Calculated properties

According to r2SCAN+rVV10 with HSE06 band edges, In-site Co (CoIn) in AlIn3As4 (P-43m) (an ordered alloy, in the growth that favours it most, with chemical potentials relative to the elements of -0.22 eV for Co and -0.36 eV for In) (remark: not converged with the cell's size; not checked against measurements) has a formation energy (charge 0, Fermi level at VBM) of 1.85 eV. According to transition-state theory on HSE06-D3(BJ)//r2SCAN+rVV10, the reaction NH2* + aniline → NHPh* + NH3 on NH2-covered SiO2(101) in the α-cristobalite phase with an areal density of 4.9 NH2/nm² (1.63 nm² cell, gas at 10 Pa) (remark: r2SCAN+rVV10 missed its lab check on sticking probabilities; the slab has a lower form; the surface is metastable, as it has a lower form) has an Arrhenius activation energy at 250 °C, relative to the adsorbed state of 1.47 eV, a log10[k(250 °C)/s⁻¹] for the adsorbed precursor state reacting of -2.5, a log10(k_rev/s⁻¹) at 250 °C of -2.3 and a log10 of the reactive sticking coefficient at 250 °C of -13.0.